- gaseous In(O2CH)2, name: bis(formato)indium: G0W0@ωB97X-D3(BJ)//ωB97X-D3(BJ) (remark: not checked against measurements) ionisation energy of occupied level 7, counted from the highest, degenerate levels grouped 14.2 eV, ionisation energy of occupied level 8, counted from the highest, degenerate levels grouped 15.5 eV, ionisation energy of occupied level 9, counted from the highest, degenerate levels grouped 15.6 eV, ionisation energy of occupied level 10, counted from the highest, degenerate levels grouped 16.0 eV, ionisation energy of occupied level 11, counted from the highest, degenerate levels grouped 16.4 eV, ionisation energy of occupied level 12, counted from the highest, degenerate levels grouped 17.2 eV
- gaseous Si(OEt)3, name: triethoxosilicon: G0W0@ωB97X-D3(BJ)//ωB97X-D3(BJ) (remark: not checked against measurements) ionisation energy of occupied level 7, counted from the highest, degenerate levels grouped 13.4 eV, ionisation energy of occupied level 8, counted from the highest, degenerate levels grouped 13.7 eV, ionisation energy of occupied level 9, counted from the highest, degenerate levels grouped 14.0 eV, ionisation energy of occupied level 10, counted from the highest, degenerate levels grouped 14.3 eV, ionisation energy of occupied level 11, counted from the highest, degenerate levels grouped 14.7 eV, ionisation energy of occupied level 12, counted from the highest, degenerate levels grouped 15.9 eV
- gaseous SnEt3, name: triethyltin: G0W0@ωB97X-D3(BJ)//ωB97X-D3(BJ) (remark: not checked against measurements) ionisation energy of occupied level 7, counted from the highest, degenerate levels grouped 12.8 eV, ionisation energy of occupied level 8, counted from the highest, degenerate levels grouped 13.3 eV, ionisation energy of occupied level 9, counted from the highest, degenerate levels grouped 14.3 eV, ionisation energy of occupied level 10, counted from the highest, degenerate levels grouped 14.9 eV, ionisation energy of occupied level 11, counted from the highest, degenerate levels grouped 15.3 eV, ionisation energy of occupied level 12, counted from the highest, degenerate levels grouped 15.4 eV
- gaseous B2(OH)4, name: tetrahydroxydiboron: G0W0@ωB97X-D3(BJ)//ωB97X-D3(BJ) ionisation energy of occupied level 7, counted from the highest, degenerate levels grouped 15.4 eV, ionisation energy of occupied level 8, counted from the highest, degenerate levels grouped 18.6 eV, ionisation energy of occupied level 9, counted from the highest, degenerate levels grouped 19.2 eV, ionisation energy of occupied level 10, counted from the highest, degenerate levels grouped 19.7 eV
- gaseous MoOBr2, name: dibromooxomolybdenum: G0W0@ωB97X-D3(BJ)//ωB97X-D3(BJ) (remark: not checked against measurements) ionisation energy of occupied level 7, counted from the highest, degenerate levels grouped 12.3 eV, ionisation energy of occupied level 8, counted from the highest, degenerate levels grouped 12.8 eV, ionisation energy of occupied level 9, counted from the highest, degenerate levels grouped 13.2 eV, ionisation energy of occupied level 10, counted from the highest, degenerate levels grouped 14.5 eV, ionisation energy of occupied level 11, counted from the highest, degenerate levels grouped 14.7 eV, ionisation energy of occupied level 12, counted from the highest, degenerate levels grouped 14.8 eV
- gaseous HfCl2(OEt), name: dichloro(ethoxo)hafnium: G0W0@ωB97X-D3(BJ)//ωB97X-D3(BJ) (remark: not checked against measurements) ionisation energy of occupied level 7, counted from the highest, degenerate levels grouped 12.7 eV, ionisation energy of occupied level 8, counted from the highest, degenerate levels grouped 13.2 eV, ionisation energy of occupied level 9, counted from the highest, degenerate levels grouped 13.9 eV, ionisation energy of occupied level 10, counted from the highest, degenerate levels grouped 14.2 eV, ionisation energy of occupied level 11, counted from the highest, degenerate levels grouped 15.1 eV, ionisation energy of occupied level 12, counted from the highest, degenerate levels grouped 16.6 eV
- gaseous Ge(CH2Ph)Cl3, name: (benzyl)trichlorogermane: G0W0@ωB97X-D3(BJ)//ωB97X-D3(BJ) ionisation energy of occupied level 7, counted from the highest, degenerate levels grouped 12.7 eV, ionisation energy of occupied level 8, counted from the highest, degenerate levels grouped 13.8 eV, ionisation energy of occupied level 9, counted from the highest, degenerate levels grouped 14.0 eV, ionisation energy of occupied level 10, counted from the highest, degenerate levels grouped 14.6 eV, ionisation energy of occupied level 11, counted from the highest, degenerate levels grouped 16.0 eV, ionisation energy of occupied level 12, counted from the highest, degenerate levels grouped 17.3 eV
- gaseous CBr2I2, name: dibromodiiodomethane: G0W0@ωB97X-D3(BJ)//ωB97X-D3(BJ) ionisation energy of occupied level 7, counted from the highest, degenerate levels grouped 11.6 eV, ionisation energy of occupied level 8, counted from the highest, degenerate levels grouped 14.4 eV, ionisation energy of occupied level 9, counted from the highest, degenerate levels grouped 14.8 eV, ionisation energy of occupied level 10, counted from the highest, degenerate levels grouped 18.8 eV
- gaseous HfF4(C2H4), name: (ethylene)tetrafluorohafnium: G0W0@ωB97X-D3(BJ)//ωB97X-D3(BJ) (remark: not checked against measurements) ionisation energy of occupied level 7, counted from the highest, degenerate levels grouped 16.0 eV, ionisation energy of occupied level 8, counted from the highest, degenerate levels grouped 16.2 eV, ionisation energy of occupied level 9, counted from the highest, degenerate levels grouped 17.6 eV, ionisation energy of occupied level 10, counted from the highest, degenerate levels grouped 20.8 eV, ionisation energy of occupied level 11, counted from the highest, degenerate levels grouped 25.9 eV, ionisation energy of occupied level 12, counted from the highest, degenerate levels grouped 35.9 eV
- gaseous O2CH, name: the neutral radical of the formato ligand: G0W0@ωB97X-D3(BJ)//ωB97X-D3(BJ) (remark: not checked against measurements) ionisation energy of occupied level 7, counted from the highest, degenerate levels grouped 17.4 eV, ionisation energy of occupied level 8, counted from the highest, degenerate levels grouped 17.9 eV, ionisation energy of occupied level 9, counted from the highest, degenerate levels grouped 18.6 eV, ionisation energy of occupied level 10, counted from the highest, degenerate levels grouped 20.4 eV, ionisation energy of occupied level 11, counted from the highest, degenerate levels grouped 21.4 eV, ionisation energy of occupied level 12, counted from the highest, degenerate levels grouped 32.3 eV
- gaseous Mg(NMe2), name: (dimethylamido)magnesium: G0W0@ωB97X-D3(BJ)//ωB97X-D3(BJ) (remark: not checked against measurements) ionisation energy of occupied level 7, counted from the highest, degenerate levels grouped 14.4 eV, ionisation energy of occupied level 8, counted from the highest, degenerate levels grouped 14.8 eV, ionisation energy of occupied level 9, counted from the highest, degenerate levels grouped 15.2 eV, ionisation energy of occupied level 10, counted from the highest, degenerate levels grouped 19.3 eV, ionisation energy of occupied level 11, counted from the highest, degenerate levels grouped 22.2 eV, ionisation energy of occupied level 12, counted from the highest, degenerate levels grouped 26.4 eV
- gaseous OsO3F, name: fluorotrioxoosmium: G0W0@ωB97X-D3(BJ)//ωB97X-D3(BJ) (remark: not checked against measurements) ionisation energy of occupied level 7, counted from the highest, degenerate levels grouped 14.7 eV, ionisation energy of occupied level 8, counted from the highest, degenerate levels grouped 15.2 eV, ionisation energy of occupied level 9, counted from the highest, degenerate levels grouped 15.6 eV, ionisation energy of occupied level 10, counted from the highest, degenerate levels grouped 16.9 eV, ionisation energy of occupied level 11, counted from the highest, degenerate levels grouped 17.2 eV, ionisation energy of occupied level 12, counted from the highest, degenerate levels grouped 17.3 eV